At the WC level, Al6Pt3Pd5La2 [No. 6] (remark: doubtful: it includes the strain energy of another functional's geometry) shows a formation energy per atom of -0.92 eV/atom.
At the r²SCAN+SOC level, Ag3BaSb2 [No. 12] (remark: doubtful: it includes the strain energy of another functional's geometry) shows a formation energy per atom of -0.46 eV/atom.
According to r²SCAN+D3(BJ), TaMoSe4 [C2/m] has a formation energy per atom of -0.83 eV/atom.
At the HSE06 hybrid DFT level, Fe4NbHf5 [No. 123] (remark: doubtful: it includes the strain energy of another functional's geometry) shows a formation energy per atom of 0.12 eV/atom.
At the PET-OMat-S (machine-learned potential) level, CdZn3S2Se2 [Amm2] shows a formation energy per atom of -0.70 eV/atom.
At the WC level, Pd3AgHg3 [C2/m] (remark: doubtful: it includes the strain energy of another functional's geometry) shows a formation energy per atom of -0.36 eV/atom.
According to MS-PBEl, Sn2FeSrBa2O9 [No. 156] (remark: doubtful: it includes the strain energy of another functional's geometry) has a formation energy per atom of -2.05 eV/atom.
At the PET-OMat-S (machine-learned potential) level, Au6Y4SiGe [No. 42] shows a formation energy per atom of -0.82 eV/atom.